Calculated properties

According to HSE06 hybrid DFT, the Sn3(PO4)F3 (11-20) surface in R3, No. 146 (Sn termination above F, from the bulk band edges) has a VBM depth below vacuum of 6.9 eV.
According to r2SCAN+rVV10, neutral v(In) in luzonite-type In0.25Ga0.75As (in the indium-rich limit) has an unrelaxed defect formation energy of 4.10 eV.
At the r2SCAN with HSE06 band edges level, Cl(O) in A-lanthanum oxide (1a (0, 0, 0), allowed μ_i giving the lowest defect ΔH_f) (remark: further charges may be stable) shows an E_f(q = +1, E_F = E_VBM) of -3.12 eV.
According to r2SCAN+U, the SrLaMnTaO6 (010) surface in Pc, No. 7 (O termination above O and SrO, from the bulk band edges) has an electron affinity χ of 1.9 eV.
According to r2SCAN meta-GGA, the HfAu (100) surface in P4/nmm, No. 129 (a half layer of HfAu termination above HfAu) has a work function Φ of 3.6 eV.
At the r2SCAN with HSE06 band edges level, Al(Ti) in Ca3Ti2O7 in Cmc21, No. 36 shows a zero-phonon line for electron capture in charge state 0 of 3.09 eV, a d_FC (electron capture, initial charge state 0) of 1.17 eV, a ⟨ħω⟩ (e⁻ capture, initial q = 0) of 62 meV, a lower bound on the Huang–Rhys factor S for electron capture in charge state 0 of 18.9, a classical NMP barrier (e⁻ capture, initial charge state 0) of 0.79 eV and a luminescence peak if a centre of charge 0 captures an electron radiatively of 1.92 eV.
At the r2SCAN+rVV10 with HSE06 band edges level, Si(Al) in AgCd2AlTe4 in I-42m, No. 121 (growth conditions most conducive to defect formation) shows an E_f(q = +1, E_F = E_VBM) of -0.29 eV, an E_f(q = 0, E_F = E_VBM) of 1.21 eV and an E_f(q = -1, E_F = E_VBM) of 2.71 eV.
According to HSE06 hybrid DFT, the Y5GaS9 (001) surface in P-1, No. 2 (2 S termination above Y, from the bulk band edges) has an electron affinity χ of 3.9 eV.
At the r2SCAN meta-GGA level, a random alloy of Ba3Ta3.75Nb1.25O15 in P4/mbm shows a mixing enthalpy of -2.2 meV atom⁻¹, an interaction parameter Ω of -0.054 eV per shared site, a ρ_calc of 7.55 g cm⁻³ and a deviation from Vegard's law, (V − V_Vegard)/V_Vegard of 0.0 %.
According to HSE06 hybrid DFT, the GaAl2N3 (101) surface in Cm, No. 8 (Al3N3 termination above Ga2AlN3, from the bulk band edges) has an electron affinity χ of 1.9 eV.
At the r2SCAN meta-GGA level, the Se(Si)-As(Si) associate in silicon-I shows a pairing energy ((As(Si)–Se(Si))^+ from As(Si)^+ + Se(Si)^0, positive = bound) of 0.60 eV.
According to r2SCAN+rVV10, dilute-limit Zn incorporation in La3HfBi5 in P63/mcm, No. 193 (remark: it replaces Hf; with a chemical potential of -0.98 eV for the replaced atom) has a solution energy E_sol (elemental solute reference) of 0.81 eV.